r²SCAN gives Na2CaSnSTe3 (Cm, No. 8) (+1% biaxial strain parallel to (100)) a lowest zone-centre optic mode frequency (negative when imaginary) of 32.48 cm^-1, a mean electronic dielectric constant ε_∞ of 4.510 and an isotropically averaged refractive index n(λ → ∞) of 2.124.

GGA-PBEsol predicts that C54-titanium disilicide (+1.2% [100] uniaxial strain) has a DOS within ~0.2 eV of E_F of 0.364 states/eV per atom, an E_strain of 1.951 meV per atom and a uniaxial stress (tension positive) of 3.580 GPa.

GGA-PBEsol gives GeGa2O4 (Ama2, No. 40) ((010) plane strained biaxially by +2%, remaining dimensions unchanged) a computed band gap of 3.16 eV.

DD-RSH-CAM+SOC gives KRbCdZn2Se4 (Cm, No. 8) (cell parameters taken from KRbMgZn2Se4) a computed E_g (direct) of 2.922 eV.

r2SCAN+SOC predicts that ScTiZn (P4/nmm, No. 129) has a ΔH_f of -0.22 eV per atom.

r²SCAN gives ordered Ba0.5Ca0.5IrGe3 (Amm2, No. 38) (under 12 GPa pressure) an a of 6.144 angstrom, a b-axis length of 6.113 angstrom, a length of lattice vector c of 9.819 angstrom, a crystallographic density D_x of 8.985 g/cm^3, a mean NN distance of 2.544 angstrom and a d_min(Ca–first shell) of 3.178 angstrom.

PBEsol+SOC gives BiVO4 (I41/a) (on the lattice of InVO4) a computed band gap of 1.39 eV.

r2SCAN+D3(BJ)-ATM predicts that SbGaO3 (Pcca) has a volume of 13.2 Å3/atom.

HSE06+D3 predicts that O1-nickel dioxide (P-3m1, No. 164) (-0.8% [1-100] uniaxial strain) (remark: doubtful: two programs disagree under rVV10) has a length of lattice vector c of 4.599 angstrom.

r2SCAN+D3(BJ)-ATM gives MgAg2SnS4 (P-42m, No. 111) a directionally averaged hole effective mass (harmonic mean) of 0.482 m_0.

rVV10 gives ordered Si0.5Ge0.5Cl2 (Pmn2_1, No. 31) (+3% biaxial strain parallel to (100)) (remark: doubtful: two programs disagree under rVV10) a lowest zone-centre optic mode frequency (negative when imaginary) of 11.13 cm^-1.

r2SCAN+rVV10 gives Sn3TeSe5 (R3, No. 146) (+0.75% biaxial strain parallel to (0001)) an a of 6.763 angstrom, a length of lattice vector c of 18.86 angstrom, a crystallographic density D_x of 5.860 g/cm^3, a mean NN distance of 2.740 angstrom, a d_min(Sn–first shell) of 2.718 angstrom and a largest Sn–ligand distance in the first coordination shell of 2.909 angstrom.

HSE12s gives ordered BeSiP0.5As1.5 (C2, No. 5) a computed E_g (direct) of 1.652 eV.

PET-OMAD-S (machine-learned potential) gives zirconium germanate (ZrGeO4) (I4_1/a, No. 88) (under 10 GPa pressure) a C44 of 83.39 GPa, a Poisson's ratio (Voigt–Reuss–Hill average) of 0.336, a polycrystalline longitudinal elastic wave velocity v_l of 7.857 km/s, a shear sound speed (polycrystalline) of 3.909 km/s and a Debye temperature from elastic constants of 607.0 K.

HSE predicts that HfTaSi (Ima2, No. 46) has a DOS within ~0.2 eV of E_F of 0.425 states/eV per atom.

GGA-PBEsol predicts that InGaAl2N4 (I-42m) (-2.4% biaxial strain in the (001) plane) (remark: without LO-TO splitting) has an ω_max(Γ) of 687 cm^-1.